{"formula": "zinc-blende CdTe", "sg": "F-43m", "case": "+1% uniaxial strain along [111]", "xc": "PBE", "energy relative to the unstrained structure [meV atom⁻¹]": 0.532, "uniaxial stress σ (positive in tension) [GPa]": 0.461}
{"formula": "Si7C", "sg": "P-43m", "case": "-1.5% biaxial strain in the (001) plane", "xc": "CHGNet 0.3.0 (machine-learned potential)", "energy relative to the unstrained structure [meV atom⁻¹]": 1.796, "half-trace of the in-plane stress tensor (compression negative) [GPa]": -1.178}
{"formula": "cubic CsPbF3", "sg": "Pm-3m", "case": "+1.5% biaxial strain in the (001) plane", "xc": "MACE-MPA-0 (machine-learned potential)", "energy relative to the unstrained structure [meV atom⁻¹]": 2.827, "half-trace of the in-plane stress tensor (compression negative) [GPa]": 1.237}
{"formula": "Li2NbAsO6", "sg": "R3", "case": "-1.5% uniaxial strain along [0001]", "xc": "PET-OMat-S+D3(BJ) (machine-learned potential)", "energy relative to the unstrained structure [meV atom⁻¹]": 1.086, "uniaxial stress σ (positive in tension) [GPa]": -2.115}
{"formula": "InAlP2", "sg": "P-4m2", "case": "+2.4% uniaxial strain along [001]", "xc": "PET-OMat-S+D3(BJ) (machine-learned potential)", "energy relative to the unstrained structure [meV atom⁻¹]": 2.695, "uniaxial stress σ (positive in tension) [GPa]": 1.656}
{"formula": "Ba2NbSnO6", "sg": "P4/mmm", "case": "-0.8% biaxial strain in the (110) plane", "xc": "PBE", "energy relative to the unstrained structure [meV atom⁻¹]": 1.569, "half-trace of the in-plane stress tensor (compression negative) [GPa]": -1.778}
{"formula": "MgZn3SSe3", "sg": "Pm", "case": "+2% biaxial strain in the (001) plane, other dimensions held", "xc": "MACE-MPA-0 (machine-learned potential)", "energy relative to the unstrained structure [meV atom⁻¹]": 6.802, "half-trace of the in-plane stress tensor (compression negative) [GPa]": 2.193}
{"formula": "WP", "sg": "I41md", "case": "+3% uniaxial strain along [100]", "xc": "SevenNet-0 (machine-learned potential)", "energy relative to the unstrained structure [meV atom⁻¹]": 2.872, "uniaxial stress σ (positive in tension) [GPa]": 2.066}
{"formula": "MoReS4", "case": "2D sheet, -1.5% biaxial strain in its plane", "xc": "MACE-MPA-0 (machine-learned potential)", "energy relative to the unstrained structure [meV atom⁻¹]": 8.772, "mean in-plane 2D stress (positive = tensile) [N/m]": -3.176}
{"formula": "TaW", "sg": "Cmmm", "case": "-4.5% uniaxial strain along [010], other dimensions held", "xc": "EAM (force field)", "energy relative to the unstrained structure [meV atom⁻¹]": 46.29, "uniaxial stress σ (positive in tension) [GPa]": -20.47}
{"formula": "Bi2Sb2S3Te3", "sg": "Cm", "case": "+1% biaxial strain in the (010) plane", "xc": "MACE-MPA-0+D3(BJ) (machine-learned potential)", "energy relative to the unstrained structure [meV atom⁻¹]": 0.966, "half-trace of the in-plane stress tensor (compression negative) [GPa]": 0.518}
{"formula": "stannite Cu2ZnSnS4", "case": "+1.6% biaxial strain in the (100) plane", "xc": "MACE-MPA-0 (machine-learned potential)", "energy relative to the unstrained structure [meV atom⁻¹]": 1.959, "half-trace of the in-plane stress tensor (compression negative) [GPa]": 0.954}
{"formula": "ZnSnO3", "sg": "R3c", "case": "+0.75% uniaxial strain along [0001]", "xc": "PET-OMAD-S (machine-learned potential)", "energy relative to the unstrained structure [meV atom⁻¹]": 0.346, "uniaxial stress σ (positive in tension) [GPa]": 1.296}
{"formula": "orthorhombic FeS2", "case": "+0.8% uniaxial strain along [001]", "xc": "LDA", "energy relative to the unstrained structure [meV atom⁻¹]": 0.712, "uniaxial stress σ (positive in tension) [GPa]": 2.368}
{"formula": "AgCu", "sg": "P4/mmm", "case": "+1.5% uniaxial strain along [001]", "xc": "LDA", "remark": "doubtful: the k-mesh, or the interpolation on it, may be too coarse", "energy relative to the unstrained structure [meV atom⁻¹]": 0.825, "uniaxial stress σ (positive in tension) [GPa]": 1.200}
{"formula": "Co4Pd3Ni", "sg": "Amm2", "case": "-1% biaxial strain in the (001) plane", "xc": "EAM (force field)", "energy relative to the unstrained structure [meV atom⁻¹]": 1.865, "half-trace of the in-plane stress tensor (compression negative) [GPa]": -2.345}